Simulation summary

Sr3Ag7Zn2 in R-3m was studied in DFT-r2SCAN, where its resistivity times mean free path along worst axis equals 22.3 ×10⁻¹⁶ Ω m². Within r2SCAN+U, β-ferric molybdate is found to have a hole mass (along b) of 15 m_e and a hole mass (along c) of 40 m_e. V$_{2}$RhC in No. 194 was studied in DFT-r2SCAN, where its states at the Fermi level equals 0.77 per eV per atom. Within DFT-r2SCAN, Mn$_{7}$Pd$_{9}$ in No. 139 is found to have a mean Bader basin volume (Mn) of 11.4 Å³ and a mean Bader basin volume (Pd) of 17.4 Å³. Ca2ScNi3As4 in P-4m2 was studied in DFT-r2SCAN, where its resistivity times mean free path along worst axis equals 95.8 ×10⁻¹⁶ Ω m². Ce$_{3}$O$_{4}$Te in No. 123 was studied in r2SCAN+U, where its site moments (O) equals -0.03 μB and its site moments (Te) equals -0.04 μB. Within DFT-r2SCAN, Mg4ZnIn5 in P-1 is found to have a colour CIELAB (L*) of 95, a colour CIELAB (a*) of 0.00, a colour CIELAB (b*) of -1 and a colour CIELAB (C*) of 1. GaNbF6 in R-3 was studied in DFT-r2SCAN, where its elastic constant (C11) equals 12.7 GPa, its elastic constant (C12) equals 3.5 GPa, its elastic constant (C13) equals 8.4 GPa, its elastic constant (C33) equals 19.1 GPa, its elastic constant (C44) equals 6.3 GPa and its elastic constant (C14) equals -3.3 GPa.